When a W_Ga center in ordered Ga₀.₇₅Al₀.₂₅P (No. 215) (alloy with ordered site occupancies) is calculated with r2SCAN, the nearest-neighbour distance dNN of W (neighbour: P), charge +1 is 2.38 Å, the magnitude of the W displacement from its lattice site for defect charge +1 is 0.01 Å, the nearest-neighbour distance dNN of W (neighbour: P), charge 0 is 2.36 Å, the magnitude of the W displacement from its lattice site for defect charge 0 is 0.01 Å, the nearest-neighbour distance dNN of W (neighbour: P), charge -1 is 2.35 Å and the magnitude of the W displacement from its lattice site for defect charge -1 is 0.01 Å.